Computed values

Compound, Space group, Theory, Remark, Result
ZrS2(0001)/YInO3(11-20) heterojunction, -, r2SCAN+rVV10 with HSE06 band edges, -, valence offset (film less substrate) -0.112 eV; conduction offset (film less substrate) -2.02 eV
"Fm-3m Rh(110) on P2/c YTaO4(001), fit 2", -, r2SCAN+rVV10 with HSE06 band edges, this method failed a lab check: a barrier's change between two metals on one substrate, electron barrier 1.83 eV; hole barrier 3.80 eV
"P63/mmc Mg(0001) on P-6m2 WN(10-12), fit 4", -, r2SCAN+rVV10, -, shortest distance across 2.49 Å; contact potential -0.461 eV
BaSb2O6, P-31m, r2SCAN meta-GGA, -, net moment 0.00 μB/atom
Pnnm Pd2B(110) on Pnma BaH2(001), -, r2SCAN+rVV10, this method failed a lab check: work of separation, work of separation 1.96 J/m²
NiSi2(110) on top of Sr2GeSe4(100), -, r2SCAN+rVV10, this method failed a lab check: work of separation, work of separation 0.618 J/m²
Al(111)/Mg4Ta2O9(0001) interface, -, r2SCAN+rVV10 with HSE06 band edges, this method failed a lab check: a barrier's change between two metals on one substrate, electron barrier 2.87 eV; hole barrier 3.01 eV
GaP(100) on top of LaCuOSe(101), -, r2SCAN+rVV10, -, work of separation 0.665 J/m²; shortest distance across 1.93 Å; interface dipole 0.696 eV
Sb(0001) on fluorite-structured CaF2(111), -, r2SCAN+rVV10, -, spacing 3.10 Å
P63/mmc MoS2(0001) on P42/mnm MnO2(110), -, r2SCAN+rVV10, -, work of separation 0.435 J/m²; shortest distance across 3.01 Å; interface dipole -1.68 eV
GdInO3(10-10) on top of HfSiO4(100), -, r2SCAN+rVV10, -, work of separation 1.65 J/m²; shortest distance across 1.97 Å; interface dipole -1.91 eV
"V2AlC(0001) on top of NbB(010), coincidence cell 4", -, r2SCAN+rVV10, -, work of separation 4.87 J/m²; shortest distance across 2.50 Å; contact potential 0.853 eV
Ca(110) on top of Ca3VN3(001), -, r2SCAN+rVV10, -, shortest distance across 2.38 Å; interface dipole 0.303 eV
Mg2NF(101) on top of RbLuSe2(0001), -, r2SCAN+rVV10, -, work of separation 0.196 J/m²; shortest distance across 2.92 Å; interface dipole 0.433 eV
ZrGeO4, I41/a, PBE0, -, net moment 0.00 μB/atom
LiSr2ReN4, P21/m, r2SCAN+rVV10, -, bulk modulus 87 GPa
SrSb2O6(10-12)/tetragonal ZrO2(100) heterojunction, -, r2SCAN+rVV10 with HSE06 band edges, -, valence offset (film less substrate) -0.710 eV; conduction offset (film less substrate) -1.55 eV
"CdSe0.3125Te0.6875/CdTe, pseudomorphic on CdTe(001)", -, HSE06 + spin-orbit coupling, -, electron barrier from the first layer into the second 0.284 eV; hole barrier from the first layer into the second -0.0761 eV; theoretical first layer's gap 1.06 eV; theoretical second layer's gap 1.27 eV
Cs2O(0001) on top of SrF2(111), -, r2SCAN+rVV10, -, work of separation 0.250 J/m²; shortest distance across 3.55 Å; interface dipole 0.00385 eV
P212121 GeF2(101) on P63mc GaN(10-10), -, r2SCAN+rVV10, -, work of separation 1.12 J/m²; shortest distance across 1.89 Å; interface dipole 0.0989 eV
"Fm-3m Li2Te(111) on P41212 TeO2(110), fit 2", -, r2SCAN+rVV10 with HSE06 band edges, -, valence offset (film less substrate) 2.22 eV; conduction offset (film less substrate) 1.01 eV
WN(10-10) on top of Te(10-10), -, r2SCAN+rVV10, this method failed a lab check: work of separation, work of separation 1.16 J/m²
AuSn(10-11) on top of Zn(0001), -, r2SCAN+rVV10, -, work of separation 1.35 J/m²; shortest distance across 2.53 Å; contact potential 0.294 eV
P63/mmc InGaO3(0001) on Fm-3m CeO2(111), -, r2SCAN+rVV10, -, work of separation 1.27 J/m²; shortest distance across 1.87 Å; interface dipole 0.356 eV
Rh2Si on InAlAs2(110), -, r2SCAN with HSE06 band edges, this method failed a lab check: a barrier's change between two contacts on one III–V crystal; this method failed a lab check: a barrier's change between two nitrides or other such compounds on Si or Ge, electron barrier 0.386 eV; hole barrier 0.974 eV
Ag2BaSnS4(010) on top of CaMg2As2(10-11), -, r2SCAN+rVV10, -, work of separation 0.397 J/m²; shortest distance across 2.51 Å; interface dipole 0.275 eV
a-HfO2/NbRh interface, -, r2SCAN with HSE06 band edges, a learned potential made the glass; doubtful, hole barrier 3.97 eV
I4/mcm Hf2Ge(211) on Fm-3m ScAs(100), -, r2SCAN+rVV10, -, work of separation 1.97 J/m²; shortest distance across 2.52 Å; contact potential -0.0450 eV
TaN(110)–single-layer MoSi2N4 interface, -, r2SCAN+rVV10, -, unrelaxed work of separation 1.08 J/m²; spacing 2.48 Å; work function of the contact 4.22 eV; change of vacuum level on adding the sheet -0.766 eV
Ni(111) on wolframite-structured ZnWO4(010), -, r2SCAN+rVV10 with HSE06 band edges, -, electron barrier 0.630 eV
NiGe(101) on top of As2Te3(100), -, r2SCAN+rVV10, -, shortest distance across 2.40 Å; interface dipole 0.502 eV
cubic La(111) on top of LaMg2(111), -, r2SCAN+rVV10, -, work of separation 1.89 J/m²; shortest distance across 3.46 Å; contact potential -0.505 eV